| Compound | Functional | Calculated minimum direct energy gap less the fundamental gap with the dielectric-dependent range-separated hybrid DD-RSH-CAM [eV] |
|---|---|---|
| scheelite-type AsLaO4 | DD-RSH-CAM with spin-orbit coupling | 0.00 |